trigonal KSr$_2$ScSi$_2$O$_8$ (P$\bar{3}$m1) | HSE | calculated band gap: 6.2 eV
MnTaO4 (I41md) | HSE | calculated band gap: 3.2 eV
ScWN3 (R3c) | DD-RSH-CAM with spin-orbit coupling | calculated band gap: 2.3 eV
triclinic Hf$_7$SiO$_{16}$ (P1), start: r²SCAN | GW (G₀W₀@r2SCAN) | calculated band gap: 6.7 eV
orthorhombic Sb$_3$Te (Cmcm) | HSE | calculated band gap: 0.0 eV
hexagonal MgTi$_5$Ga$_3$ (P6$_3$/mcm) | r²SCAN | calculated band gap: 0.0 eV
SrNdCoO4 (I4mm) | HSE (remark: 4f levels left out) | calculated band gap: 2.9 eV
CdSe2O5 (C2/c) | G0W0 with spin-orbit coupling | calculated band gap: 5.4 eV
monoclinic Ag$_2$CdGeTe$_2$S$_2$ (C2) | HSE | calculated band gap: 1.1 eV
rhombohedral CsBiTe$_2$ (R$\bar{3}$m) | HSE | calculated band gap: 1.5 eV
tetragonal ZnBeO$_2$ (I$\bar{4}$2d) | r2SCANh | calculated band gap: 4.3 eV
monoclinic lithium indium tungstate (LiInW$_2$O$_8$) (C2/c) | HSE | calculated band gap: 4.6 eV
rock-salt lead telluride | HSEsol | calculated band gap: 1.0 eV; vs experimental value: band gap 0.29 eV (NaCl type, at L)
Ag16Be7MnGe8S32 (I-4) | r2SCANh | calculated band gap: 2.5 eV
rhombohedral LuBiO$_3$ (R3c) | HSE | calculated band gap: 4.4 eV
tetragonal lithium metathioborate (LiBS$_2$) (I$\bar{4}$2d) | HSE | calculated band gap: 3.4 eV